Crystal & Symmetry & System & Method & Calculated band gap E_g [eV] & observed \\
\hline
LiSbO3(11-20) surface & No. 167 & 7.8 Å thick film & HSE & 2.82 & - \\
SrAgCu & I-4m2 & (100) surface, 6.4 Å film & HSE & 0.00 & - \\
Mg2GeO4 & Pbam & - & HISS & 6.54 & Mg2GeO4 (spinel, Fd-3m): optical gap = 5.1 eV (film, spectroscopic ellipsometry) \\
CuCd2GaTeS3 & No. 8 & - & HSE12s & 1.86 & - \\
CaZn2GaSi(100) surface & No. 119 & 4.0 Å thick film & HSEsol & 0.00 & - \\
CdHg2S3(100) surface & No. 119 & 6.2 Å thick film & HSE & 1.89 & - \\
Ga2Al2N3P(11-20) surface & No. 160 & 6.5 Å thick film & HSE & 1.96 & - \\
SrScP & - & (100) surface slab, roughly 10 angstroms thick, using the ordered phase's crystallographic axes & HSE12s+SOC & 0.00 & - \\
WMoPt4(110) surface & No. 123 & 3.9 Å thick film & HSE & 0.00 & - \\
La2PbI2 & R-3m & sheet, 1 layer & rVV10 & 0.28 & - \\
Ta5NbMo6(001) surface & No. 71 & 20.3 Å thick film & vdW-DF3-opt2 & 0.00 & - \\
ZrV3C4(11-20) surface & No. 166 & 7.5 Å thick film & HSE12s & 0.00 & - \\
Y2InSn2(100) surface & No. 127 & 15.4 Å thick film & HISS & 0.00 & - \\
NbW3(110) surface & No. 225 & 9.0 Å thick film & HSE & 0.00 & - \\
Ca2Pt2In & C2/c & (010) surface, 11.3 Å film & HSE & 0.00 & - \\
NbMoCo4(10-10) surface & No. 164 & 12.1 Å thick film & HSE & 0.00 & - \\